MnFeCo in No. 156 by PET-OMat-S (machine-learned potential) => formation energy from the elements 0.07 eV atom⁻¹
PdSe2 in Pa-3 by PW91 (remark: doubtful: it includes the strain energy of another functional's geometry) => formation energy from the elements -0.26 eV atom⁻¹
K2Te (111) in No. 225, 9.5 Å thick film by PBEsol => ionization potential (IP) 3.54 eV
Ga4Te3S in No. 1, substitutional Fe on the Ga site (site 4 of 4), 1 out of 16 by rVV10 (remark: doubtful: the moment doesn't fit the electron count, so bands are partly filled on this k-mesh) => net spin magnetisation per cell 3.997 μ_B, maximum spin magnetic moment on a single atom 2.998 μ_B
WCrTe4 in No. 187, neutral Te self-interstitial, 24 atoms per supercell by rev-vdW-DF2 => maximum host-atom displacement Δr_max 1.760 Å
In2AlGaO6 in R3 by PBEsol => isotropic aggregate VP 6.681 km/s, transverse sound velocity vt of the polycrystalline aggregate 3.627 km/s, Debye temperature derived from elastic moduli 547.6 K
gamma-Fe (001), 3.5 Å thick film by PBEsol (remark: not the ground state) => density of states at the Fermi level 0.829 states/eV per atom, spin polarisation in the vicinity of the Fermi level -35.20 %, maximum spin magnetic moment on a single atom 2.752 μ_B
AlB2N3 (100) in No. 119, 5.4 Å thick film by SevenNet-0 (machine-learned potential) => specific surface energy 0.33 J m-2
fcc Ni (111), 16.2 Å thick film by PBE => workfunction 5.03 eV [measured: work function 5.3 eV ((111) face)]
Ga6Te2SSe3, nanosheet by r²SCAN (remark: doubtful) => E_vac − E_CBM 3.45 eV
Hf2S in No. 194, neutral S vacancy, in the hafnium-rich limit, using a cell of 24 atoms by MACE-MPA-0 (machine-learned potential) => formation energy 0.98 eV
BaCuCoAs2 (100) in No. 119, 4.1 Å thick film by PBE => calculated bandgap energy 0.00 eV